| crystal | symmetry | system | functional | remark | result |
|---|---|---|---|---|---|
| Sc4Nb3Se | #65 | - | HSE06 hybrid DFT | - | DOS within ~0.2 eV of EF 0.748 states/eV per atom |
| Ti2AlAg | #123 | - | MS2 | - | DOS within ~0.2 eV of EF 1.197 states/eV per atom; average vF 2.959 10⁵ m/s |
| NbRhNi | #107 | - | GGA-PBEsol | - | DOS within ~0.2 eV of EF 0.534 states/eV per atom; average vF 3.555 10⁵ m/s; elastic stiffness c11 256.5 GPa; elastic stiffness c12 267.6 GPa; elastic stiffness c13 172.4 GPa; elastic stiffness c33 377.1 GPa |
| BaZrP2 | R-3m | - | r2SCAN+SOC | - | DOS within ~0.2 eV of EF 0.130 states/eV per atom |
| RbLiZnF6 | #149 | uniaxially strained by +1.5% along [0001] | DFT-LDA | doubtful: the average over energy may be far from the value at the Fermi level itself, and can even change the other way | DOS within ~0.2 eV of EF 1.226 states/eV per atom |
| Ga | #63 | - | DFT-LDA | - | DOS within ~0.2 eV of EF 0.355 states/eV per atom; average vF 13.94 10⁵ m/s |
| TiNiCo5 | #123 | - | GGA-PBEsol | - | DOS within ~0.2 eV of EF 1.402 states/eV per atom; DOS spin polarization near EF -55.94 %; GH 48.03 GPa; Hill-averaged Young's modulus 132.8 GPa; elastic stiffness c11 218.8 GPa; elastic stiffness c12 185.9 GPa |
| ordered Al0.5Ga0.5Pd | #63 | - | DFT-LDA | - | DOS within ~0.2 eV of EF 0.340 states/eV per atom |